Computed values

Task: estimate the r²SCAN result for an O atom (bonded to 2 In and 1 Ga; 3.02 Å from the defect) at interstitial H (charge -1; as a hydroxyl; nearest metals Ga at 2.4 Å, In at 2.6 Å, Ga at 2.7 Å, Zn at 2.8 Å and In at 3.3 Å) in amorphous InGaZnO4 (remark: such values missed their lab check; a learned potential made the glass; it may ionize in a larger cell; metals trap two of the electrons, and in HSE06 such forms are almost never as stable as charge +1).
Answer: electric quadrupole coupling constant C_Q of the O-17 nucleus 6.01 MHz and asymmetry parameter η of the electric field gradient tensor 0.31